formula & space group & system & theory & remark & result \\
\hline
gaseous HNO3 & - & name: nitric acid & binary-encounter-Bethe (BEB) theory on Hartree-Fock orbitals with an ωB97M-V threshold & not checked against measurements & total electron-impact ionization cross section at 200 eV 4.87 Å²; total electron-impact ionization cross section at 500 eV 3.16 Å²; total electron-impact ionization cross section at 1000 eV 1.99 Å² \\
α-GeTe & R3m & K incorporated on the Ge sublattice (K$_{Ge}$), using elemental reference phases for the atomic chemical potentials & r2SCAN+rVV10 with HSE06 band edges & not checked against measurements & formation energy with Fermi level in mid gap -1.75 eV; most stable charge with Fermi level in mid gap -1 e \\
InGaZnO$_{4}$ in the amorphous phase & - & O atom (bonded to 2 In, 1 Ga and 1 Zn; 3.74 Å from the defect) at interstitial H (charge +1; as a hydroxyl; nearest metals In at 2.5 Å, In at 2.7 Å, In at 2.7 Å, Ga at 2.7 Å and Ga at 2.8 Å) & r2SCAN & not checked against measurements; a learned potential made the glass; without the cell's charged background, about 0.2 eV higher per unit of positive charge; with the core hole its sign may differ & initial-state O 1s binding-energy shift (relative to its element's mean in the defect-free film) 0.34 eV; initial-state O 1s binding-energy shift (relative to the same atom without the defect) 0.05 eV \\
amorphous GeS2 & - & reaction Ge-S + HF → Ge-F + H-S of one molecule with one Ge-S bond, lowest found in a search over such bonds & r2SCAN+rVV10 & barely checked against measurements; a learned potential made the glass; probably about 0.2 eV too low, to judge by coupled cluster on molecules; the molecule may have easier ways to react; includes a lasting rearrangement of the glass; a higher saddle may lie on the way & transition-state energy (relative to the free gas and the empty glass) 0.00 eV \\
a-HfO$_{2}$ (6.7 OH/nm²) & - & reaction Hf(NEtMe)4 → HfC12H32N4(H)* (in which the surface's O-H bond parts, with what it took from the surface in brackets; Hf(NEtMe)4 = tetrakis(ethylmethylamido)hafnium) at a full inhibitor layer of acetic acid (bound by AcOH + OH* → C2H3O2* + H2O; 6.7 per nm²), less one molecule per cell,, A = 1.19 nm² per cell & optB88-vdW//r2SCAN+rVV10 & not checked against measurements; one patch of a glass that a learned potential made & transition-state energy (relative to the separated reactants) -0.28 eV; shift of the transition-state energy by the inhibitor (inhibited less uninhibited surface, each at its best site) 1.45 eV; reaction energy (from the separated reactants to the adsorbed products) -1.92 eV \\
gaseous CH2ClI & - & name: chloroiodomethane & ωB97M-V//ωB97X-D3(BJ) & - & vertical ionization energy 9.66 eV; adiabatic ionization energy 9.66 eV \\
gaseous Mo(CO)4(PH3) & - & name: tetracarbonyl(phosphine)molybdenum & B2GP-PLYP-D3(BJ)//ωB97X-D3(BJ) & not checked against measurements & vertical ionization energy 8.07 eV; adiabatic ionization energy 7.85 eV; vertical electron affinity 1.38 eV; adiabatic electron affinity 1.56 eV; anion vertical detachment energy 1.84 eV \\
Si adatom on Ni/Si-terminated fluorite NiSi2(331) & - & ideal bulk truncation, energetically most favorable termination & r2SCAN + transition-state theory with r2SCAN vibrations & this method missed its lab check on pure metals' adatoms; this ideal face wouldn't be stable in equilibrium & log10 of the defect's own diffusion coefficient in cm²/s at 300 °C (across [-110]) -8.5 \\
In-Zn-O in the amorphous phase (In:Zn at. ratio 1:3) & - & O atom (bonded to 4 Zn at 1.87 to 2.17 Å), defect-free quenched configuration #3 & HSE06 on r2SCAN geometries & such values missed their lab check; a learned potential made the glass & quadrupole coupling C_Q of ¹⁷O 1.88 MHz \\
intergranular diffusion of Cd along the Σ5 (210)[001] symmetrical tilt boundary in fcc Cu & - & - & r2SCAN & this method missed its lab check & migration barrier of the pair of substitutional Cd and a vacancy on Cu sites (along [001]) 1.39 eV; migration barrier of the pair of substitutional Cd and a vacancy on Cu sites (along [1-20]) 1.39 eV \\
product complex of the gas-phase protolysis Ir(acac)(CO)2 + HCl → IrCl(CO)2 + Hacac & - & singlet; Hacac: acetylacetone (enol), acac: acetylacetonate & PW6B95-D3(BJ)//ωB97X-D3(BJ) & not checked against measurements & enthalpy at 298 K relative to the separated reactants -40.6 kJ/mol \\
gadolinium-doped ZrO$_{2}$, monoclinic P21/c polymorph, 6.25% cation-site substitution, 1.56% of O sites vacant as compensation & - & relaxed lattice parameters and positions (zero stress), one Zr$_{30}$Gd$_{2}$O$_{63}$ SQS, no configurational averaging & r2SCAN+rVV10 & - & mean static permittivity (at fixed strain) 19.5; lowest principal static permittivity (at fixed strain) 16.4; middle principal static permittivity (at fixed strain) 20.2; highest principal static permittivity (at fixed strain) 21.8 \\
a-Y$_{2}$O$_{3}$/a-SiO$_{2}$ stack & - & mean line of the regular O atoms inside the amorphous Y2O3 in a stack & HSE06 ΔSCF & one small model of the interface & core-level O 1s binding energy (from the valence band maximum of amorphous Y2O3, calibrated to one measured line) 526.89 eV \\
the aqueous cleavage of the Si-Si bond of SiH2(OH)-Si(SiH3)(GeH3)2 (a cluster model of SiGe) by HF2⁻ & - & 3 further explicit waters, etchant at 1 mol/L, associative path & r2SCAN-D4/SMD//B3LYP-D4 & this method missed its lab check & Gibbs energy of the reactant complex relative to the separated reactants (25 °C) 14.3 kJ/mol; Gibbs energy of the first transition state relative to the separated reactants (Si-F forms and 2 H transfers, 25 °C) 44.9 kJ/mol; Gibbs energy of the first intermediate relative to the separated reactants (adduct, 25 °C) 29.3 kJ/mol; Gibbs energy of the second transition state relative to the separated reactants (Si-Si breaks, 25 °C) 35.1 kJ/mol; Gibbs energy of the second intermediate relative to the separated reactants (with the bond broken and a new group on the center, 25 °C) 18.7 kJ/mol; Gibbs energy of the third transition state relative to the separated reactants (H transfer, 25 °C) 22.8 kJ/mol \\
a-SiO$_{2}$ (4.1 OH/nm²) & - & reaction MoF6 → MoF5* + F* at a full inhibitor layer of (dimethylamino)trimethylsilane (bound by SiMe3(NMe2) + H* → SiC3H9* + C2H7N; 2.8 per nm²), A = 1.45 nm² per cell & HSE06-D3(BJ)//r2SCAN+rVV10 & not checked against measurements; from a constrained structure, not a true saddle; includes a rearrangement of the surface; one patch of a glass that a learned potential made; the slab has a lower form & transition-state energy (relative to the separated reactants) 0.84 eV; activation barrier (from the adsorbed state) 1.21 eV \\
gaseous RuBr3 & - & name: ruthenium tribromide & B2GP-PLYP-D3(BJ)//ωB97X-D3(BJ) & not checked against measurements & vertical ionization energy 8.94 eV; vertical electron affinity 3.01 eV; adiabatic electron affinity 3.66 eV; anion vertical detachment energy 4.07 eV \\